DFT results

## lone Ru adatom at a square-microfaceted A step on Cu(111)
transition-state theory on RPBE with r2SCAN+rVV10's prefactor results
remark: the same calculation in r2SCAN+rVV10 missed its lab check on barriers; the adatom is metastable, as it's lower once it enters or rearranges the surface
ledge-diffusion hop rate per path along the step bottom at 25 °C: 640000 s⁻¹
ledge-diffusion hop rate per path along the step bottom at 100 °C: 1.4e+07 s⁻¹
ledge-diffusion hop rate per path along the step bottom at 250 °C: 5e+08 s⁻¹
ledge-diffusion hop rate per path along the step bottom at 400 °C: 3.5e+09 s⁻¹